DFT-PBEsol predicts that the BaSrCuGe(11-20) surface (R3m, #160) (t_film = 4.3 Å) has a DOS near EF (about ±0.2 eV) of 0.667 states/eV per atom.
DFT-HSE06 gives the WPd5Cu4(1 1 0) surface (P4/mmm, #123) (t_film = 3.9 Å) a DOS near EF (about ±0.2 eV) of 0.418 states/eV per atom.
DFT-r2SCAN predicts that the CaAg2In(1 1 0) surface (Fm-3m, #225) (t_film = 9.8 Å) has a DOS near EF (about ±0.2 eV) of 0.477 states/eV per atom.
DFT-HSE06 gives the AgAl8(1 1 0) surface (I4/mmm, #139) (t_film = 12.1 Å) (remark: doubtful) a DOS near EF (about ±0.2 eV) of 0.304 states/eV per atom.
DFT-HSE06 predicts that a (001)-oriented slab of MoIrAl (~11 Å slab cut parallel to {10-10} of the hexagonal parent structure, with Ru occupying the outermost Al sites) has a DOS near EF (about ±0.2 eV) of 0.463 states/eV per atom, a spin polarization near the Fermi level of 0.86 % and a largest local magnetic moment (spin contribution) of 2.029 μB.
DFT-r2SCAN gives the Ta8Cr(1 1 0) surface (I4/mmm, #139) (t_film = 13.8 Å) a DOS near EF (about ±0.2 eV) of 1.240 states/eV per atom.
WC gives the orthorhombic tricopper germanide(1 0 0) surface (t_film = 8.3 Å) a DOS near EF (about ±0.2 eV) of 0.265 states/eV per atom.
r²SCAN+rVV10 gives the Nb3B4(0 1 0) surface (Immm, #71) (t_film = 4.9 Å) a DOS near EF (about ±0.2 eV) of 0.652 states/eV per atom.
DFT (LDA) gives the (110) surface of Sc2NiGa (P4/mmm) (6.8 Å film) (remark: doubtful) a DOS near EF (about ±0.2 eV) of 0.807 states/eV per atom.
DFT-HSE06 predicts that the TaMn2Ge(1 1 0) surface (Fm-3m, #225) (t_film = 6.2 Å) has a DOS near EF (about ±0.2 eV) of 0.339 states/eV per atom, a spin polarization near the Fermi level of -2.09 % and a largest local magnetic moment (spin contribution) of 4.022 μB.
DFT-HSE06 gives the (010) surface of Zr2CoNi (P21/m) (4.0 Å film) a DOS near EF (about ±0.2 eV) of 0.760 states/eV per atom.
HLE17 predicts that a sheet of WSeTe (C2/m) (1 layer) has a DOS near EF (about ±0.2 eV) of 0.268 states/eV per atom.
HISS gives Ca2PtAu (P21/m, #11) a DOS near EF (about ±0.2 eV) of 0.266 states/eV per atom.
DFT-HSE06 gives the orthorhombic Pt3Si(0 0 1) surface (t_film = 11.0 Å) a DOS near EF (about ±0.2 eV) of 0.266 states/eV per atom.
v2-sregTM gives the (10-10) facet of Hf2Si (dihafnium silicide) (P-62m, #189) (t_film = 18.8 Å) a DOS near EF (about ±0.2 eV) of 0.645 states/eV per atom.
DFT-HSE06 predicts that the Pd6Ge2S(10-10) surface (P-62m, #189) (t_film = 12.0 Å) has a DOS near EF (about ±0.2 eV) of 0.335 states/eV per atom.
DFT-HSE06 predicts that the (110) surface of Zn3Al (P4/mmm) (11.8 Å film) has a DOS near EF (about ±0.2 eV) of 0.276 states/eV per atom.
AM05 predicts that the LaPdCuSn2(0 1 0) surface (P21/m, #11) (t_film = 13.4 Å) has a DOS near EF (about ±0.2 eV) of 0.578 states/eV per atom.
DFT-PBEsol gives the CaRuCoSi2(1 0 0) surface (I-4m2, #119) (t_film = 6.0 Å) a DOS near EF (about ±0.2 eV) of 0.807 states/eV per atom.
DFT-HSE06 gives the (0001) surface of Ag6Al (R-3) (11.6 Å film) a DOS near EF (about ±0.2 eV) of 0.299 states/eV per atom.
DFT-PBEsol gives the CeCoC2(0 1 0) surface (Cc, #9) (t_film = 13.0 Å) a DOS near EF (about ±0.2 eV) of 1.434 states/eV per atom.
r²SCAN+rVV10 gives NiSi (nickel monosilicide) (Pmmn, #59) a DOS near EF (about ±0.2 eV) of 0.255 states/eV per atom and an avg. Fermi velocity vF of 6.150 10⁵ m/s.
DFT-r2SCAN predicts that the (0001) surface of Nb4V2Mo3 (P-3m1) (16.3 Å film) has a DOS near EF (about ±0.2 eV) of 0.889 states/eV per atom.
DFT-PBEsol gives the IrCo4Ni2(11-20) surface (R3m, #160) (t_film = 6.3 Å) a DOS near EF (about ±0.2 eV) of 1.277 states/eV per atom, a spin polarization near the Fermi level of -52.01 % and a largest local magnetic moment (spin contribution) of 1.913 μB.
vdW-DF-cx gives Au7Cu2 (P-62m, #189) a DOS near EF (about ±0.2 eV) of 0.269 states/eV per atom.
DFT-PBEsol gives a (010)-oriented slab of VRh5 (~11 Å thick, outermost Rh replaced by Pd) a DOS near EF (about ±0.2 eV) of 1.056 states/eV per atom.
HSEsol predicts that the TiRhP(10-10) surface (P-62m, #189) (t_film = 16.2 Å) has a DOS near EF (about ±0.2 eV) of 0.444 states/eV per atom.
DFT-r2SCAN predicts that the Ti5In2Bi(1 0 0) surface (I4/mmm, #139) (t_film = 8.4 Å) has a DOS near EF (about ±0.2 eV) of 0.984 states/eV per atom.
vdW-DF3-opt1 gives Ni2AuSn (I4/mmm, #139) a DOS near EF (about ±0.2 eV) of 0.573 states/eV per atom.
r²SCAN+SOC gives the ZrCuGeAs(1 0 0) surface (P4/nmm, #129) (t_film = 9.2 Å) a DOS near EF (about ±0.2 eV) of 0.380 states/eV per atom.
r²SCAN+SOC predicts that the TaNb2(0 1 0) surface (Cmmm, #65) (t_film = 6.9 Å) has a DOS near EF (about ±0.2 eV) of 1.326 states/eV per atom.
WC predicts that a (0001) film of Ir (about 13 Å thick, with Ru for the outermost Ir) has a DOS near EF (about ±0.2 eV) of 1.122 states/eV per atom.